formula  space group  method  remark  enthalpy of mixing ΔH_mix from the Pmn21 end members CdHg3Te4 and ZnHg3Te4 [meV per atom]
monoclinic Cd1 Hg6 Te8 Zn1  Pm, no. 6  N12  doubtful: it includes the strain energy of another functional's geometry  1.783